{"formula": "Cd1 Mg1 O6 Sn2", "sg": "#146", "xc": "DFT-r2SCAN", "effective mass of electrons [mₑ]": 0.24}